{"compound": "bare Cu(111)", "system": "reaction MoO2(acac)2 → MoO2(acac)* + acac* (MoO2(acac)2 = bis(acetylacetonato)dioxomolybdenum), 1.48 nm² cell, gas at 10 Pa", "method": "transition-state theory on r2SCAN+rVV10", "remark": "this method missed its lab check on sticking probabilities; a higher saddle may lie on the way; crowded by its periodic images; the saddle may be that of another motion; with estimated vibrations", "log10 of the prefactor of the reaction from the adsorbed state in s⁻¹ at 250 °C": 11.5, "log10 of the surface reaction rate constant relative to the adsorbed state, k in s⁻¹, T = 250 °C": -1.0}